Pd2MnSi [Cmcm] | r2SCAN | unscreened free-electron (Drude) plasma energy 4.66 eV | smallest eigenvalue of the unscreened plasma frequency tensor 3.91 eV | lowest-energy plasmon 16.58 eV | solar energy absorption of an opaque layer 44 % | daylight transmission at 10 nm thickness 27 % | hyperbolic spectral bandwidth Δ(ħω) 0.00 eV
BaIrAl3 [Pm-3m] | r2SCAN | unscreened free-electron (Drude) plasma energy 2.59 eV | lowest-energy plasmon 12.39 eV | solar energy absorption of an opaque layer 57 % | daylight transmission at 10 nm thickness 27 % | mean imaginary part of the interband dielectric function from 800 to 2500 nm 13
CaBe2Ge2-type YIr2Si2 | r2SCAN | unscreened free-electron (Drude) plasma energy 4.09 eV | smallest eigenvalue of the unscreened plasma frequency tensor 2.30 eV | lowest-energy plasmon 20.20 eV | LSPR quality factor −ε′/ε″ (λ = 633 nm) 0.05 | solar energy absorption of an opaque layer 45 % | daylight transmission at 10 nm thickness 30 %
ordered In0.25Ga0.5Al0.25 [Pmmm] | r2SCAN | unscreened free-electron (Drude) plasma energy 9.66 eV | smallest eigenvalue of the unscreened plasma frequency tensor 9.36 eV | lowest-energy plasmon 13.19 eV | LSPR quality factor −ε′/ε″ (λ = 633 nm) 2.1 | solar energy absorption of an opaque layer 11 % | daylight transmission at 10 nm thickness 11 %
Ca2In8Al [P4/mmm] | r2SCAN | unscreened free-electron (Drude) plasma energy 5.94 eV | smallest eigenvalue of the unscreened plasma frequency tensor 5.58 eV | lowest-energy plasmon 11.45 eV | LSPR quality factor −ε′/ε″ (λ = 633 nm) 1.3 | solar energy absorption of an opaque layer 19 % | daylight transmission at 10 nm thickness 20 %
PrCuGa3 [I4mm] | r2SCAN | unscreened free-electron (Drude) plasma energy 4.92 eV | smallest eigenvalue of the unscreened plasma frequency tensor 4.23 eV | lowest-energy plasmon 13.75 eV | LSPR quality factor −ε′/ε″ (λ = 633 nm) 0.04 | solar energy absorption of an opaque layer 38 % | daylight transmission at 10 nm thickness 17 %
VMnRu4Si2 [R-3m] | r2SCAN | unscreened free-electron (Drude) plasma energy 2.86 eV | smallest eigenvalue of the unscreened plasma frequency tensor 2.50 eV | lowest-energy plasmon 21.00 eV | solar energy absorption of an opaque layer 47 % | daylight transmission at 10 nm thickness 12 % | hyperbolic spectral bandwidth Δ(ħω) 0.00 eV
SrAg2Zn2 [I4/mmm] | r2SCAN | unscreened free-electron (Drude) plasma energy 5.78 eV | smallest eigenvalue of the unscreened plasma frequency tensor 5.28 eV | lowest-energy plasmon 8.54 eV | LSPR quality factor −ε′/ε″ (λ = 633 nm) 1.4 | solar energy absorption of an opaque layer 22 % | daylight transmission at 10 nm thickness 33 %
Ba2SbTe5 [I4mm] | r²SCAN+rVV10 | unscreened free-electron (Drude) plasma energy 4.23 eV | smallest eigenvalue of the unscreened plasma frequency tensor 1.07 eV | lowest-energy plasmon 12.86 eV | solar energy absorption of an opaque layer 53 % | daylight transmission at 10 nm thickness 56 % | hyperbolic spectral bandwidth Δ(ħω) 1.08 eV
ErCoC2 [Amm2] | r2SCAN | unscreened free-electron (Drude) plasma energy 2.34 eV | smallest eigenvalue of the unscreened plasma frequency tensor 2.06 eV | lowest-energy plasmon 17.93 eV | solar energy absorption of an opaque layer 56 % | daylight transmission at 10 nm thickness 39 % | hyperbolic spectral bandwidth Δ(ħω) 0.48 eV
Hf2Ir5Ge [Pbam] | r2SCAN | unscreened free-electron (Drude) plasma energy 2.47 eV | smallest eigenvalue of the unscreened plasma frequency tensor 1.87 eV | lowest-energy plasmon 15.53 eV | solar energy absorption of an opaque layer 47 % | daylight transmission at 10 nm thickness 17 % | hyperbolic spectral bandwidth Δ(ħω) 0.00 eV
LaNiB4 [I4/mmm] | r2SCAN | unscreened free-electron (Drude) plasma energy 2.44 eV | smallest eigenvalue of the unscreened plasma frequency tensor 2.37 eV | lowest-energy plasmon 16.10 eV | solar energy absorption of an opaque layer 51 % | daylight transmission at 10 nm thickness 36 % | hyperbolic spectral bandwidth Δ(ħω) 0.00 eV
Sr2Ir3AuGe4 [P-4m2] | r2SCAN | unscreened free-electron (Drude) plasma energy 3.93 eV | smallest eigenvalue of the unscreened plasma frequency tensor 2.59 eV | lowest-energy plasmon 14.98 eV | LSPR quality factor −ε′/ε″ (λ = 633 nm) 0.71 | solar energy absorption of an opaque layer 36 % | daylight transmission at 10 nm thickness 38 %
ScPd12Sn3 [P4/mmm] | r2SCAN | unscreened free-electron (Drude) plasma energy 2.45 eV | smallest eigenvalue of the unscreened plasma frequency tensor 1.98 eV | LSPR quality factor −ε′/ε″ (λ = 633 nm) 0.15 | solar energy absorption of an opaque layer 38 % | daylight transmission at 10 nm thickness 15 % | hyperbolic spectral bandwidth Δ(ħω) 0.00 eV
ScPt2 [Pnma] | r2SCAN | unscreened free-electron (Drude) plasma energy 3.60 eV | smallest eigenvalue of the unscreened plasma frequency tensor 3.41 eV | lowest-energy plasmon 11.94 eV | solar energy absorption of an opaque layer 44 % | daylight transmission at 10 nm thickness 22 % | hyperbolic spectral bandwidth Δ(ħω) 0.00 eV
HoNiGa [Pnma] | r2SCAN | unscreened free-electron (Drude) plasma energy 3.60 eV | smallest eigenvalue of the unscreened plasma frequency tensor 2.91 eV | lowest-energy plasmon 14.43 eV | LSPR quality factor −ε′/ε″ (λ = 633 nm) 0.13 | solar energy absorption of an opaque layer 40 % | daylight transmission at 10 nm thickness 28 %